{"formula": "SiI on Mo(321)", "xc": "rev-vdW-DF2", "Bader charge on the adsorbate (net) [e]": -0.42, "adsorbate-induced work function change, one adsorbate per 1.11 nm² [eV]": 0.39, "harmonic ν_max of the adsorbate [cm^-1]": 437}
{"formula": "Co(CO)(NO) on Co/Si-terminated CoSi2(110)", "xc": "rev-vdW-DF2", "Bader charge on the adsorbate (net) [e]": -1.71, "adsorbate-induced work function change, one adsorbate per 1.21 nm² [eV]": 0.39, "harmonic ν_max of the adsorbate [cm^-1]": 2014}
{"formula": "H adatom on Co/Si-terminated CoSi(100) at an initial Si adatom coverage of 16.2 nm⁻²", "case": "1.17 nm² of surface per periodic cell", "xc": "rev-vdW-DF2", "remark": "the surface itself rearranges; the layer rearranges into a lower form than its reference; the layer is metastable", "Bader charge on the adsorbate (net) [e]": -0.62, "ΔΦ_ads [eV]": -0.04, "harmonic ν_max of the adsorbate [cm^-1]": 2074}
{"formula": "NH2N on N/Ti-terminated TiN(100)", "xc": "rev-vdW-DF2", "Bader charge on the adsorbate (net) [e]": -0.78, "adsorbate-induced work function change, one adsorbate per 1.07 nm² [eV]": 0.12, "harmonic ν_max of the adsorbate [cm^-1]": 3305}
{"formula": "CHNH2 surface species on a TaSi2(10-12) slab with silicon termination", "xc": "rev-vdW-DF2", "remark": "the surface itself rearranges", "Bader charge on the adsorbate (net) [e]": -1.01, "adsorbate-induced work function change, one adsorbate per 1.53 nm² [eV]": -0.41, "harmonic ν_max of the adsorbate [cm^-1]": 3414}
{"formula": "C2H4 on dried a-SiO2, free OH density 1.4 × 10¹⁴ cm⁻², with strained, exposed Si", "case": "molecular adsorbate, areal density 0.69 nm⁻²", "xc": "r²SCAN+rVV10", "remark": "one small patch, and a learned potential made the glass; the surface is metastable, as it has a lower form; at best metastable, as a reacted form is lower in r2SCAN+rVV10", "Bader charge on the adsorbate (net, positive for electron loss) [e]": 0.03, "change in vacuum level on adsorption [eV]": -0.06}
{"formula": "CH3C(O)CC(CH3)O on Ir(211)", "xc": "rev-vdW-DF2", "Bader charge on the adsorbate (net) [e]": -0.58, "adsorbate-induced work function change, one adsorbate per 1.09 nm² [eV]": -1.07, "harmonic ν_max of the adsorbate [cm^-1]": 3059}
{"formula": "MeOH adsorbed on fluorinated rutile SnO2(110), with 4.7 terminal F and 4.7 bridging F per nm²", "case": "molecular adsorbate, areal density 0.78 nm⁻²", "xc": "r²SCAN+rVV10", "Bader charge on the adsorbate (net, positive for electron loss) [e]": 0.13, "change in vacuum level on adsorption [eV]": -0.87}
{"formula": "Hf(NEtMe)4 adsorbed on amorphous InGaZnO4 with 6.9 OH per nm²", "case": "molecular adsorbate, areal density 0.43 nm⁻²", "xc": "r²SCAN+rVV10", "remark": "one small patch, and a learned potential made the glass; the surface is metastable, as it has a lower form; at best metastable, as a reacted form is lower in r2SCAN+rVV10", "Bader charge on the adsorbate (net, positive for electron loss) [e]": 0.18, "change in vacuum level on adsorption [eV]": -0.27}
{"formula": "Si-terminated MoSi2(10-11) slab (hexagonal bulk structure) with SiHBr2 adsorbed", "xc": "rev-vdW-DF2", "remark": "the surface itself rearranges; some starts fell apart, so it may be short-lived", "Bader charge on the adsorbate (net) [e]": -0.45, "adsorbate-induced work function change, one adsorbate per 1.07 nm² [eV]": -0.11, "harmonic ν_max of the adsorbate [cm^-1]": 1271}
{"formula": "acetylacetone (enol) adsorbed on fluorinated monoclinic HfO2(001), with 7.6 bridging F per nm²", "case": "molecular adsorbate, areal density 0.95 nm⁻²", "xc": "r²SCAN+rVV10", "remark": "one of several forms of this termination; the surface is metastable, as it has a lower form", "Bader charge on the adsorbate (net, positive for electron loss) [e]": 0.10, "change in vacuum level on adsorption [eV]": -1.46}
{"formula": "P2 on Rh(111)", "xc": "rev-vdW-DF2", "remark": "a pose with a barely broken bond is lower; some starts fell apart, so it may be short-lived", "Bader charge on the adsorbate (net) [e]": 0.23, "adsorbate-induced work function change, one adsorbate per 1.01 nm² [eV]": -0.11, "harmonic ν_max of the adsorbate [cm^-1]": 350}
{"formula": "Hf(OMe)4 adsorbed on diamond(100)-(2×1), with one H on each dimer atom", "case": "molecular adsorbate, areal density 0.99 nm⁻²", "xc": "r²SCAN+rVV10", "Bader charge on the adsorbate (net, positive for electron loss) [e]": -0.02, "change in vacuum level on adsorption [eV]": -0.53}
{"formula": "Ir(cyclo[CCH2CH2CHCHCH2CH2CH])(EtCp) adsorbed on Si-terminated IrSi(011) (axes b < a < c)", "xc": "rev-vdW-DF2", "Bader charge on the adsorbate (net) [e]": -1.02, "adsorbate-induced work function change, one adsorbate per 1.57 nm² [eV]": -1.04, "harmonic ν_max of the adsorbate [cm^-1]": 3150}
{"formula": "OH adsorbed on hydroxylated wurtzite ZnO(10-10), with 3.0 terminal OH, 3.0 bridging OH and 3.0 H2O per nm²", "case": "molecular adsorbate, areal density 0.75 nm⁻²", "xc": "r²SCAN+rVV10", "remark": "the gap nearly closes, so it's sensitive to the cell and method; at best metastable, as a reacted form is lower in r2SCAN+rVV10", "Bader charge on the adsorbate (net, positive for electron loss) [e]": -0.54, "change in vacuum level on adsorption [eV]": 0.07, "adsorbate magnetic moment, Hirshfeld spin analysis, magnitude [μ_B]": 0.22}
{"formula": "Ir(CH3)F5 on Al/Ir-terminated IrAl(110)", "xc": "rev-vdW-DF2", "Bader charge on the adsorbate (net) [e]": -1.64, "adsorbate-induced work function change, one adsorbate per 1.02 nm² [eV]": 1.14, "harmonic ν_max of the adsorbate [cm^-1]": 3043}